DFT results

With BEEF-vdW, we obtain for a neutral La vacancy (next to 1 Ni and 6 Pt) in La4Pt3Ni (Pmm2) (32-atom cell) a density of states within about 0.4 eV of the Fermi level of 0.733 states/eV per atom. With MACE-MPA-0 (machine-learned potential), we obtain for Zr2CoGe (P21/m) a bulk modulus of 124 GPa. Calculations on LiFeN (Pmn21) with DFT (LDA) yield a density of states within about 0.2 eV of the Fermi level of 0.392 states/eV per atom. Calculations on Ge substituting for Si (next to 3 Co and 1 Ni) in Hf2CoNiSi2 (R3m) (1 in 8) with DFT-r2SCAN yield a density of states within about 0.4 eV of the Fermi level of 0.746 states/eV per atom, a spin polarisation near the Fermi level of -33.82 %, a net spin moment of the cell of 3.605 μB and a largest spin moment on one atom of 0.764 μB. With MACE-MPA-0 (machine-learned potential), we obtain for a niobium-for-vanadium substitution (Nb_V) (6-fold site) in V7Ni6 (R-3m) (on 1 of 28 sublattice sites) a substitution energy of 0.29 eV. Calculations on a (11-20)-oriented BaPdInGa surface (R3m) (t_film = 6.7 Å) with DFT-r2SCAN yield a work function of 3.02 eV. Calculations on a (001)-oriented Sc2Se3 surface (Fddd) (t_film = 5.7 Å) with DFT-r2SCAN yield a surface energy of 0.56 J/m2. Calculations on WMo2S5Te (Cm) with DFT-PBEsol yield a hole mass (harmonic mean over directions) of 0.883 m_e. Calculations on a (11-20)-oriented NaCrSe2 surface (R3m) (t_film = 5.6 Å) with r2SCAN+rVV10 yield a largest spin moment on one atom of 3.246 μB. With BLYP, we obtain for NbV5W4 (P4/mmm) a density of states within about 0.2 eV of the Fermi level of 0.978 states/eV per atom. Calculations on a (11-20)-oriented BaCuSb surface (P63/mmc) (t_film = 4.5 Å) with DFT-PBEsol yield a surface energy of 0.69 J/m2. Calculations on a (0001)-oriented film of Ti2W3 (slab thickness ca. 9 Å, Miller indices {111} in the underlying cubic lattice, Al substitution at the outermost Ti positions) with DFT-r2SCAN yield a work function of 4.61 eV. With DFT-PBEsol, we obtain for SrPd2Ge2 (I4/mmm) a volume of 19.5 Å³/atom. Calculations on a (100)-oriented LaCo2AsN surface (Cmcm) (t_film = 3.7 Å) with DFT-r2SCAN yield a surface energy of 1.36 J/m2. Calculations on a neutral Al-on-As antisite (site 3 of 3) in InAl5As6 (P1) (36-atom cell) with DSH yield a theoretical widest gap near the Fermi level of 0.540 eV, a theoretical gap between filled and empty levels of 0.436 eV, a net spin moment of the cell of 2 μB and a largest spin moment on one atom of 0.324 μB. Calculations on Ga substituting for Si (site 1 of 3) in Y2FePt3Si4 (C222) (1 in 12) with MS-PBEl (remark: doubtful: it includes the strain energy of another functional's geometry) yield a substitution energy of 0.00 eV.